DFT results

r2SCAN gives Mn₄ZnC₂P (space group P6̄m2, No. 187) a saturation magnetisation μ_0M_s of 0.094 T and a spin polarization P at the Fermi energy of 35 %.
r2SCAN+rVV10 gives CsNaAl₂Cl₈ (space group R3̄, No. 148) a ⟨V_Bader⟩(Cs) of 36.9 Å3, a ⟨V_Bader⟩(Na) of 9.4 Å3, a ⟨V_Bader⟩(Al) of 4.5 Å3 and a ⟨V_Bader⟩(Cl) of 34.2 Å3.
r2SCAN+rVV10 predicts that SrLaCu₂Sb₂ (space group P3̄m1, No. 164) has a per-atom electron population of the occupied Sb(5s) states of 1.6, a centroid of the occupied Sb 5s PDOS (EF = 0) of -10.01 eV, a per-atom electron population of the occupied Sb(5p) states of 4.2 and a centroid of the occupied Sb 5p PDOS (EF = 0) of -3.05 eV.
r2SCAN+rVV10 predicts that Na₄In₃SbSe₈ (space group R3̄m, No. 166) has a per-atom electron population of the occupied Se(4p) states of 4.8 and a centroid of the occupied Se 4p PDOS (E_VBM = 0) of -2.48 eV.
r2SCAN predicts that La₂PtAl₃ (space group R3̄m, No. 166) has a 450 nm reflectance of 60 %, a 550 nm reflectance of 62 %, a 633 nm reflectance of 62 % and a 650 nm reflectance of 62 %.
r2SCAN predicts that Ba16Re6O37 (space group C2/m) has an electron effective mass m* of 1.30 m0.
r2SCAN gives Ca₃AgGe₃ (space group Cmcm, No. 63) a V/N of 23.6 A^3/atom.
r2SCAN+rVV10 predicts that Tl₂PdI₂Br₂ (space group Pmm2, No. 25) has a hole effective mass along a of 0.38 m0, a hole effective mass along b of 0.69 m0 and a hole effective mass along [001] of 0.69 m0.